Calculated properties

| compound | symmetry | system | theory | remark | result |
|---|---|---|---|---|---|
| 3C-silicon carbide | F-43m | substitutional W impurity at the Si site (WSi), charge +1, 1 unpaired electron, no free-carrier scattering, 1e20 defects/cm³ | r2SCAN + T-matrix and Boltzmann transport | this method missed its lab check on dopants that give free carriers; the defect's scattering is probably a little low; leaves out scattering by the defect's spin or reorientation; the force constants are rough | average rate of phonon scattering by defects at 2 THz from bond-stiffness changes alone 0.99 ns⁻¹; average rate of phonon scattering by defects at 3 THz from bond-stiffness changes alone 8.0 ns⁻¹; average rate of phonon scattering by defects at 4 THz from bond-stiffness changes alone 58 ns⁻¹; average rate of phonon scattering by defects at 6 THz from bond-stiffness changes alone 120 ns⁻¹; average rate of phonon scattering by defects at 8 THz from bond-stiffness changes alone 140 ns⁻¹; average rate of phonon scattering by defects at 12 THz from bond-stiffness changes alone 62 ns⁻¹ |
| m-hafnium oxide | - | substitutional B impurity at the Hf site (BHf), charge +3, B relaxed off the site, like an interstitial beside a vacancy, no free-carrier scattering, 1e20 defects/cm³ | PBEsol (partly with r2SCAN force constants) + T-matrix and Boltzmann transport | the same calculation in r2SCAN missed its lab check on dopants that give free carriers; the defect's scattering is probably a little low; the host's anharmonic force constants fit less well than usual | average rate of phonon scattering by defects at 1.5 THz from bond-stiffness changes alone 17 ns⁻¹; average rate of phonon scattering by defects at 2 THz from bond-stiffness changes alone 65 ns⁻¹; average rate of phonon scattering by defects at 3 THz from bond-stiffness changes alone 140 ns⁻¹; average rate of phonon scattering by defects at 4 THz from bond-stiffness changes alone 130 ns⁻¹; average rate of phonon scattering by defects at 6 THz from bond-stiffness changes alone 140 ns⁻¹; average rate of phonon scattering by defects at 8 THz from bond-stiffness changes alone 170 ns⁻¹ |
| indium gallium zinc oxide | R3m | substitutional As impurity at the Ga site (AsGa), ordered model, neutral, 1e20 defects/cm³ | PBEsol (partly with r2SCAN force constants) + T-matrix and Boltzmann transport | the same calculation in r2SCAN missed its lab check; the real, disordered material conducts heat much less well | average rate of phonon scattering by defects at 0.5 THz from bond-stiffness changes alone 0.077 ns⁻¹; average rate of phonon scattering by defects at 1 THz from bond-stiffness changes alone 1.6 ns⁻¹; average rate of phonon scattering by defects at 1.5 THz from bond-stiffness changes alone 16 ns⁻¹ |
| β-Ga2O3 | C2/m | interstitial Al, charge +3, no free-carrier scattering, 1e20 defects/cm³ | r2SCAN + T-matrix and Boltzmann transport | this method missed its lab check on dopants that give free carriers; the defect's scattering is probably a little low | average rate of phonon scattering by defects at 1.5 THz from bond-stiffness changes alone 13 ns⁻¹; average rate of phonon scattering by defects at 2 THz from bond-stiffness changes alone 81 ns⁻¹; average rate of phonon scattering by defects at 3 THz from bond-stiffness changes alone 230 ns⁻¹; average rate of phonon scattering by defects at 4 THz from bond-stiffness changes alone 170 ns⁻¹; average rate of phonon scattering by defects at 6 THz from bond-stiffness changes alone 180 ns⁻¹ |
| α-Al2O3 | R-3c | C on O's site, neutral, 2 unpaired electrons, 1e20 defects/cm³ | r2SCAN + T-matrix and Boltzmann transport | this method missed its lab check; leaves out scattering by the defect's spin or reorientation | average rate of phonon scattering by defects at 2 THz from bond-stiffness changes alone 0.11 ns⁻¹; average rate of phonon scattering by defects at 3 THz from bond-stiffness changes alone 0.63 ns⁻¹; average rate of phonon scattering by defects at 4 THz from bond-stiffness changes alone 2.2 ns⁻¹; average rate of phonon scattering by defects at 6 THz from bond-stiffness changes alone 20 ns⁻¹; average rate of phonon scattering by defects at 8 THz from bond-stiffness changes alone 58 ns⁻¹; average rate of phonon scattering by defects at 12 THz from bond-stiffness changes alone 80 ns⁻¹ |